DFT results

We ran RPBE//rev-vdW-DF2 on CHC(O)CCHCHC* → CCHCHCCO* + CH* on Pt(111) and found that its activation barrier from the adsorbed reactant is 0.96 eV. When HCHO* → HCO* + H* on Ir(111) already carrying 2.9 × 10¹⁴ PF3/cm² (1.03 nm² cell) is calculated with r2SCAN+rVV10//rev-vdW-DF2 (remark: the same calculation in rev-vdW-DF2 missed its lab check on clean surfaces' barriers; the saddle is mainly another motion than the bond's breaking), the activation barrier from the adsorbed reactant is 0.14 eV and the reverse activation barrier from the separately adsorbed products is 0.82 eV. When the dissociation of adsorbed (CH3)2NNH2 to adsorbed N(CH3)2 and NH2 on the Mo(110) surface with NH preadsorbed at a coverage of 10.7 nm⁻² (1.12 nm² cell) is calculated with RPBE//rev-vdW-DF2 (remark: further bonds break past the saddle), the activation barrier from the adsorbed reactant is 1.21 eV. We ran optB88-vdW//rev-vdW-DF2 on the hfac (hexafluoroacetylacetonate) H-loss step Rh(hfac)(CO)2* → Rh(CF3C(O)CC(CF3)O)(CO)2* + H* on Rh(111) precovered with 5.7 CO per nm² (1.57 nm² cell, hfac: hexafluoroacetylacetonate) (remark: the same calculation in rev-vdW-DF2 missed its lab check on clean surfaces' barriers; the barrier may be too high, as the path starts above the reactants' lowest state) and found that its activation barrier from the adsorbed reactant is 1.45 eV, its energy of the transition state relative to the gas-phase reactant is -1.24 eV and its energy of the transition state less that on the clean surface, both relative to the gas is 0.68 eV. When HCOOH* → CHOH* + O* on Ru(10-15) with 2.4 nm⁻² of preadsorbed N,N'-dimethylacetamidinate (1.69 nm² cell, Me-amd: N,N'-dimethylacetamidinate) is calculated with RPBE//rev-vdW-DF2 (remark: the reactant is unbound in this method, so this means little), the activation barrier from the adsorbed reactant is 1.38 eV. We ran r2SCAN+rVV10//rev-vdW-DF2 on the reaction Ni(EtCp)2* → Ni(cyclo[C(CHCH3)CHCHCHCH])(EtCp)* + H* on Ni/Si-terminated NiSi(111) precovered with 3.9 CH3 per nm² (1.54 nm² cell) (remark: the same calculation in rev-vdW-DF2 missed its lab check on clean surfaces' barriers) and found that its activation barrier from the adsorbed reactant is 0.99 eV and its energy of the transition state less that on the clean surface, both relative to the gas is 0.66 eV. We ran r2SCAN+rVV10//rev-vdW-DF2 on dissociation of adsorbed CH2CCHCC into CHCCHCC* and H* on Al-terminated NiAl(100) (remark: the same calculation in rev-vdW-DF2 missed its lab check) and found that its activation barrier from the adsorbed reactant is 1.00 eV. We ran RPBE//rev-vdW-DF2 on SiHCl3* → SiHCl2* + Cl* on the Si-terminated CoSi2(111) surface with 0.7 iPr-DAD/nm² preadsorbed (1.49 nm² cell, iPr-dad: 1,4-diisopropyl-1,4-diazabutadiene) (remark: the reactant is unbound in this method, so this means little) and found that its activation barrier from the adsorbed reactant is 1.13 eV. We ran r2SCAN+rVV10//rev-vdW-DF2 on the surface reaction Si3H8* → SiH3SiH2SiH2* + H* on silicon-terminated tetragonal MoSi2(112) precovered with 2.4 (CH3)3CN/nm² (1.65 nm² cell) (remark: the same calculation in rev-vdW-DF2 missed its lab check on clean surfaces' barriers) and found that its activation barrier from the adsorbed reactant is 0.90 eV, its reverse activation barrier from the separately adsorbed products is 1.88 eV and its energy of the transition state relative to the gas-phase reactant is 0.51 eV. When the reaction Cu(iPr-amd)* → Cu* + iPr-amd* on Al-terminated θ-CuAl2(001) precovered with 2.7 CH3CH(CH2)CH3 per nm² (1.83 nm² cell, iPr-amd: N,N'-diisopropylacetamidinate) is calculated with r2SCAN+rVV10//rev-vdW-DF2 (remark: the same calculation in rev-vdW-DF2 missed its lab check on clean surfaces' barriers; the surface itself rearranges; the layer rearranges into a lower form than its reference; counts from the reactant's rearranged layer; the search may have missed a lower arrangement of the layer), the activation barrier from the adsorbed reactant is 0.89 eV. We ran r2SCAN+rVV10//rev-vdW-DF2 on the reaction Hf(MeCp)N* → HfN* + (MeCp)* on Hf/N-terminated HfN(100) (remark: the same calculation in rev-vdW-DF2 missed its lab check; DFT didn't follow the whole path) and found that its activation barrier from the adsorbed reactant is 1.12 eV. When the elementary reaction SiI2N(CH3)2* → N(CH3)2* + SiI2* on the Sc–Si termination of ScSi(010) (indices for a cell with c < a < b) is calculated with optB88-vdW//rev-vdW-DF2 (remark: the same calculation in rev-vdW-DF2 missed its lab check; a reactant or product has no intact minimum; further bonds break past the saddle), the activation barrier from the adsorbed reactant is 0.75 eV. When the reaction Si2H6* → 2 SiH3* on Co/Si-terminated CoSi(100) precovered with 0.6 iPr-dad per nm² (1.56 nm² cell, iPr-dad: 1,4-diisopropyl-1,4-diazabutadiene) is calculated with r2SCAN+rVV10//rev-vdW-DF2 (remark: the same calculation in rev-vdW-DF2 missed its lab check on clean surfaces' barriers; it may split as it lands; the slab's lower magnetic state isn't used), the activation barrier from the adsorbed reactant is 0.87 eV. We ran RPBE//rev-vdW-DF2 on the reaction MeCpH* → (MeCp)* + H* on Al-terminated D023-ZrAl3(110) (MeCpH: 1-methylcyclopentadiene) and found that its activation barrier from the adsorbed reactant is 0.92 eV and its energy of the transition state relative to the gas-phase reactant is 0.74 eV. When the reaction AlH2(Me-amd)* → AlH(Me-amd)* + H* on Al-terminated Ni2Al3(10-11) (Me-amd: N,N'-dimethylacetamidinate) is calculated with rev-vdW-DF2 (remark: this method missed its lab check), the activation barrier from the adsorbed reactant is 0.71 eV and the energy of the transition state relative to the gas-phase reactant is -2.21 eV.